First-principles data

compound & symmetry & case & method & remark & result \\
\hline
magnesium oxide & Fm-3m, cubic & zinc-on-magnesium substitution, charge +1, spin 1/2, about D2h symmetry, nucleus: Mg with 6 O at 2.07 to 2.13 Å, 2.13 Å from the atom with the most spin, mean of 4 alike & r²SCAN on HSE06 geometries & the sign means little, as η is near 1 & quadrupole coupling eQVzz/h of ²⁵Mg 0.91 MHz \\
diamond (carbon) & - & substitutional beryllium atom next to a substitutional magnesium atom, charge -1, spin 1/2, about Cs symmetry, nucleus: Mg with 1 Be at 1.91 Å and 8 C at 1.94 to 2.57 Å, part of the defect, 2.01 Å from the atom with the most spin & PBEsol on HSE06 geometries & - & quadrupole coupling eQVzz/h of ²⁵Mg 14.5 MHz; net spin on the atom (in its Voronoi cell) 0.052 electrons \\